Computed values

Task: estimate the PBEsol result for Ru_4 cluster on the clean Ta-terminated θ-TaN(0001) surface (most stable cluster geometry obtained, surface reaction not included) (remark: the same calculation in r2SCAN+rVV10 missed its lab check; a larger cell may hold a lower, longer shape).
Answer: binding energy per atom relative to isolated adatoms (positive = bound) -0.22 eV, adatom detachment energy (one atom, final state an isolated adatom) -0.36 eV, E_form per atom (vs. bulk metal) 0.07 eV, average energy per atom needed to remove all atoms of the cluster from the surface to vacuum as free atoms 7.70 eV and reaction energy for dissociation into adsorbed fragments of 2 and 2 atoms -0.24 eV